Compound; Space group; Functional; Modulus of rigidity (G) [GPa]; Young modulus [GPa]
KMo4Se2S6; P-1, no. 2; r2SCAN; 21; 53
In18RuMoReO36; P3; r2SCAN; 67; 177